DFT results

* Mg10InAs in Amm2, neutral Mg vacancy (site 3 of 7), 36-atom cell, from the pure elements: DFT-PBEsol formation energy 0.51 eV